DFT results

Compound  Space group  Theory  Formation energy [eV/atom]  experimental value
Ti6CuGa5  Cmmm  DFT (r2SCAN)  -0.5  -
AuSe3  Pnma  r2SCAN+rVV10  0.1  -
Zr4TaZn5  P4/mmm  DFT (r2SCAN)  -0.2  -
WRhIr  P21/m  DFT (r2SCAN)  -0.3  -
Ag3Zn4Ga2  P3m1  DFT (r2SCAN)  0.0  -
Y6P5F  C2/m  DFT (r2SCAN)  -2.0  -
K2Ni2NpS4  C2/m  DFT (r2SCAN)  -1.3  -
BaAg2Bi2  I4/mmm  r2SCAN+rVV10  -0.4  -
MnP-type palladium monosilicide  Pnma  DFT (r2SCAN)  -0.5  formation enthalpy = -57.8 kJ/mol
Fe8Co  I4/mmm  DFT (r2SCAN)  -0.1  -
C17H16AgClN2  P-1  r2SCAN+rVV10  0.0  -
Fr2RbEuCl6  R-3m  r2SCAN+rVV10  -2.3  -
Li4CrSiO6  C2  r2SCAN+U  -2.5  -
SrMoF6  C2/m  r2SCAN+U  -3.3  -
C10H10N6  P-1  r2SCAN+rVV10  0.1  -
Cs4Pu3O10  Amm2  DFT (r2SCAN)  -2.6  -